We ran HSE on interstitial Co in rhombohedral Bi2Se3 (space group R-3m) (remark: this charge state isn't settled) and found that its shortest Co–Se bond length, q = +2 is 2.36 angstrom.